First-principles data

Q: What does DFT-PBEsol give for KSnBr3 (#161)?
A: The crystallographic density Dx is 3.663 g/cm^3, the nearest-neighbor distance averaged over all atoms is 2.970 Å, the length of lattice vector a is 7.922 Å, the unit-cell parameter c is 19.89 Å and the mean K–neighbor distance (6 nearest neighbors) is 3.326 Å.

Task: estimate the DFT-HSE06 result for NaLiCuPS4 (#82).
Answer: crystallographic density Dx 2.643 g/cm^3, nearest-neighbor distance averaged over all atoms 2.234 Å, length of lattice vector a 5.999 Å, unit-cell parameter c 8.825 Å, mean Na–neighbor distance (4 nearest neighbors) 2.818 Å and mean Li–neighbor distance (4 nearest neighbors) 2.461 Å

Q: What does DFT-r2SCAN give for MgZn2O3 (Cmc21)?
A: The crystallographic density Dx is 4.760 g/cm^3, the nearest-neighbor distance averaged over all atoms is 1.966 Å, the length of lattice vector a is 9.732 Å, the b lattice parameter is 5.619 Å, the unit-cell parameter c is 5.182 Å and the average nearest-neighbor distance at the 4-coordinate O site is 1.973 Å.

Task: estimate the DFT-r2SCAN result for orthorhombic Ga2Se3.
Answer: crystallographic density Dx 4.946 g/cm^3, nearest-neighbor distance averaged over all atoms 2.382 Å, length of lattice vector a 3.856 Å, b lattice parameter 11.65 Å, unit-cell parameter c 5.627 Å and mean distance between the Se site and its first-shell neighbors 2.428 Å

Q: What does DFT-r2SCAN give for Rh3CuAl4 (#123)?
A: The crystallographic density Dx is 7.584 g/cm^3, the nearest-neighbor distance averaged over all atoms is 2.573 Å, the length of lattice vector a is 2.963 Å, the unit-cell parameter c is 11.98 Å and the average nearest-neighbor distance at the 8-coordinate Rh site is 2.578 Å.

Task: estimate the DFT-r2SCAN result for TiPdNiGa (#216).
Answer: crystallographic density Dx 8.532 g/cm^3, nearest-neighbor distance averaged over all atoms 2.614 Å, length of lattice vector a 6.037 Å and average nearest-neighbor distance at the 8-coordinate Ga site 2.614 Å

Task: estimate the DFT-HSE06 result for BeZn3TeS3 (#160).
Answer: crystallographic density Dx 4.349 g/cm^3, nearest-neighbor distance averaged over all atoms 2.267 Å, length of lattice vector a 7.709 Å, unit-cell parameter c 9.545 Å and average nearest-neighbor distance at the 4-coordinate Zn site 2.424 Å

Q: What does DFT-r2SCAN give for Ba4LiZn (#123)?
A: The crystallographic density Dx is 3.654 g/cm^3, the nearest-neighbor distance averaged over all atoms is 3.650 Å, the length of lattice vector a is 4.246 Å, the unit-cell parameter c is 15.67 Å and the average nearest-neighbor distance at the 8-coordinate Li site is 3.759 Å.

Task: estimate the DFT-PBEsol result for Sc6Ni2PdZn3 (#65).
Answer: crystallographic density Dx 5.620 g/cm^3, nearest-neighbor distance averaged over all atoms 2.761 Å, length of lattice vector a 4.569 Å, b lattice parameter 13.71 Å, unit-cell parameter c 6.509 Å and mean Pd–neighbor distance (8 nearest neighbors) 2.781 Å

Q: What does DFT-r2SCAN give for BaVSbO6 (P312)?
A: The crystallographic density Dx is 5.044 g/cm^3, the nearest-neighbor distance averaged over all atoms is 1.987 Å, the length of lattice vector a is 5.197 Å, the unit-cell parameter c is 5.714 Å and the average nearest-neighbor distance at the 6-coordinate Sb site is 1.983 Å.

Task: estimate the DFT-PBEsol result for ZrPdGe (P-62m).
Answer: crystallographic density Dx 8.910 g/cm^3, nearest-neighbor distance averaged over all atoms 2.628 Å, length of lattice vector a 6.733 Å, unit-cell parameter c 3.849 Å and average nearest-neighbor distance at the 11-coordinate Zr site 2.933 Å

Task: estimate the DFT-r2SCAN result for Pd2Si (#129).
Answer: crystallographic density Dx 9.137 g/cm^3, nearest-neighbor distance averaged over all atoms 2.355 Å, length of lattice vector a 3.755 Å, unit-cell parameter c 6.212 Å and mean distance between the Pd site and its first-shell neighbors 2.669 Å
As measured, Pd2Si (Fe2P type, P-62m) has a density of 9.589 g/cm³ (X-ray density).

Task: estimate the r2SCAN+D3(BJ) result for ordered BiSeI0.5Cl0.5 (#8).
Answer: crystallographic density Dx 6.186 g/cm^3, nearest-neighbor distance averaged over all atoms 2.919 Å, length of lattice vector a 27.53 Å, b lattice parameter 4.161 Å, unit-cell parameter c 7.154 Å and conventional-cell β 104.6 °

Q: What does DFT-HSE06 give for ordered In0.25Ga0.5Al0.25P0.75Sb0.25 (#8)?
A: The crystallographic density Dx is 4.347 g/cm^3, the nearest-neighbor distance averaged over all atoms is 2.448 Å, the length of lattice vector a is 8.104 Å, the b lattice parameter is 8.126 Å, the unit-cell parameter c is 5.753 Å and the conventional-cell β is 90.31 °.

Task: estimate the DFT-r2SCAN result for HfTa3Cr8 (#115).
Answer: crystallographic density Dx 11.34 g/cm^3, nearest-neighbor distance averaged over all atoms 2.579 Å, length of lattice vector a 4.901 Å, unit-cell parameter c 6.930 Å and average nearest-neighbor distance at the 16-coordinate Hf site 2.913 Å

Task: estimate the DFT-r2SCAN result for ordered AlSb0.75P0.25 (#215).
Answer: crystallographic density Dx 3.880 g/cm^3, nearest-neighbor distance averaged over all atoms 2.524 Å, length of lattice vector a 5.998 Å and mean Al–neighbor distance (4 nearest neighbors) 2.600 Å

Task: estimate the DFT-r2SCAN result for CaCdV2O7 (#5).
Answer: crystallographic density Dx 3.816 g/cm^3, nearest-neighbor distance averaged over all atoms 1.815 Å, length of lattice vector a 7.147 Å, b lattice parameter 9.160 Å, unit-cell parameter c 4.986 Å and conventional-cell β 102.3 °

Task: estimate the DFT-r2SCAN result for InGa2Al3As4Sb2 (#8).
Answer: crystallographic density Dx 4.717 g/cm^3, nearest-neighbor distance averaged over all atoms 2.511 Å, length of lattice vector a 15.50 Å, b lattice parameter 4.167 Å, unit-cell parameter c 9.957 Å and conventional-cell β 105.9 °

Task: estimate the DFT-r2SCAN result for YLu3Co4C4 (#121).
Answer: crystallographic density Dx 8.611 g/cm^3, nearest-neighbor distance averaged over all atoms 2.017 Å, length of lattice vector a 5.095 Å, unit-cell parameter c 13.34 Å, mean Y–neighbor distance (4 nearest neighbors) 2.490 Å and mean Lu–neighbor distance (4 nearest neighbors) 2.443 Å

Task: estimate the DFT-r2SCAN result for SrPtAs2O8 (C2/m).
Answer: crystallographic density Dx 5.678 g/cm^3, length of lattice vector a 8.046 Å, b lattice parameter 5.435 Å, unit-cell parameter c 7.515 Å, conventional-cell β 93.72 ° and average nearest-neighbor distance at the 6-coordinate Sr site 2.596 Å

Task: estimate the DFT-r2SCAN result for CdAg (#129).
Answer: crystallographic density Dx 9.624 g/cm^3, nearest-neighbor distance averaged over all atoms 2.864 Å, length of lattice vector a 3.263 Å, unit-cell parameter c 7.137 Å and average nearest-neighbor distance at the 12-coordinate Cd site 3.070 Å

Task: estimate the DFT-r2SCAN result for TiV2C (#63).
Answer: crystallographic density Dx 5.865 g/cm^3, nearest-neighbor distance averaged over all atoms 2.217 Å, length of lattice vector a 3.067 Å, b lattice parameter 8.722 Å, unit-cell parameter c 6.848 Å and average nearest-neighbor distance at the 15-coordinate Ti site 2.734 Å

Q: What does DFT-PBEsol give for LuTi2Mn3 (#123)?
A: The crystallographic density Dx is 8.380 g/cm^3, the nearest-neighbor distance averaged over all atoms is 2.589 Å, the length of lattice vector a is 3.050 Å, the unit-cell parameter c is 9.279 Å and the average nearest-neighbor distance at the 14-coordinate Lu site is 2.955 Å.

Task: estimate the DFT-r2SCAN result for Rb3TaTeSePo2 (#8).
Answer: crystallographic density Dx 5.059 g/cm^3, nearest-neighbor distance averaged over all atoms 2.879 Å, length of lattice vector a 8.972 Å, b lattice parameter 13.10 Å, unit-cell parameter c 7.433 Å and conventional-cell β 127.0 °

Task: estimate the DFT-r2SCAN result for ordered Ta0.75Nb0.25As0.5P0.5 (#8).
Answer: crystallographic density Dx 10.60 g/cm^3, nearest-neighbor distance averaged over all atoms 2.548 Å, length of lattice vector a 12.05 Å, b lattice parameter 3.384 Å, unit-cell parameter c 6.782 Å and conventional-cell β 106.2 °

Q: What does DFT-PBEsol give for Al3GaS3Se3 (R3)?
A: The crystallographic density Dx is 4.253 g/cm^3, the nearest-neighbor distance averaged over all atoms is 2.446 Å, the length of lattice vector a is 6.230 Å, the unit-cell parameter c is 16.86 Å and the average nearest-neighbor distance at the 6-coordinate Al site is 2.477 Å.

Q: What does DFT-HSE06 give for α-KBH4 (#216)?
A: The crystallographic density Dx is 1.208 g/cm^3, the nearest-neighbor distance averaged over all atoms is 1.489 Å, the length of lattice vector a is 6.669 Å and the average nearest-neighbor distance at the 12-coordinate K site is 2.811 Å.
When KBH4 (F-43m) is measured, the density is 1.178 g/cm³ (cubic) and a = 6.729 Å (cubic).

Task: estimate the DFT-r2SCAN result for Cd3Hg3Se2Te3S (Cm).
Answer: crystallographic density Dx 6.635 g/cm^3, nearest-neighbor distance averaged over all atoms 2.683 Å, length of lattice vector a 16.55 Å, b lattice parameter 4.472 Å, unit-cell parameter c 10.62 Å and conventional-cell β 105.7 °

Task: estimate the DFT-r2SCAN result for rocksalt CaO (#225) (under biaxial strain of +1% in the (110) plane).
Answer: crystallographic density Dx 3.300 g/cm^3, nearest-neighbor distance averaged over all atoms 2.410 Å, smallest first-neighbour distance of oxygen 2.410 Å, longest O bond length in the first coordination shell 2.429 Å and strain perpendicular to the (110) plane -0.544 %
In the lab, unstrained CaO (Fm-3m) shows a density of 3.4 g/cm³ (298 K).

Q: What does DFT-r2SCAN give for SrPd2As2 (#139)?
A: The crystallographic density Dx is 7.520 g/cm^3, the nearest-neighbor distance averaged over all atoms is 2.711 Å, the length of lattice vector a is 4.393 Å, the unit-cell parameter c is 10.31 Å and the average nearest-neighbor distance at the 4-coordinate Pd site is 2.555 Å.
In experiments on SrPd2As2 (I4/mmm), a = 4.383, c = 10.179 Å.

Q: What does DFT-r2SCAN give for Ge2N2S (I4/mmm)?
A: The crystallographic density Dx is 4.365 g/cm^3, the nearest-neighbor distance averaged over all atoms is 2.014 Å, the length of lattice vector a is 3.677 Å, the unit-cell parameter c is 11.56 Å and the average nearest-neighbor distance at the 5-coordinate Ge site is 2.014 Å.

Q: What does DFT-r2SCAN give for IrCuAl4 (#166)?
A: The crystallographic density Dx is 6.163 g/cm^3, the nearest-neighbor distance averaged over all atoms is 2.511 Å, the length of lattice vector a is 4.097 Å, the unit-cell parameter c is 20.23 Å and the average nearest-neighbor distance at the 8-coordinate Ir site is 2.519 Å.